Computed values

compound & symmetry & theory & remark & net magnetic moment μ [μ_B/atom] \\
\hline
Ca3LaBi3 & R3c, no. 161 & r2SCAN+rVV10 & - & 0.0 \\
Li6AlMoO7F & F-43m, no. 216 & r2SCAN & - & 0.0 \\
CeIr5Ge2 & Immm, no. 71 & r2SCAN & - & 0.0 \\
CsYbI3 & Pnma, no. 62 & r2SCAN+rVV10 & - & 0.0 \\
PdSe2Cl6 & P-1, no. 2 & r2SCAN+rVV10 & - & 0.0 \\
Ti2NbRu & P4/mmm, no. 123 & PBEsol & - & 0.0 \\
TaW3B4 & Pm, no. 6 & r2SCAN & - & 0.0 \\
Sm2Ti2O5S2 & I4/mmm & r2SCAN & 4f moments left out & 0.0 \\
KOs2O6 & P4/mmm, no. 123 & r2SCAN & the magnetic order is undecided & 0.0 \\
Zr3Fe & Cmcm & PBE & - & 0.0 \\
Lu2TiO5 & P21/m, no. 11 & PBE & - & 0.0 \\
LiAlSi2O6 & C222, no. 21 & r2SCAN & - & 0.0 \\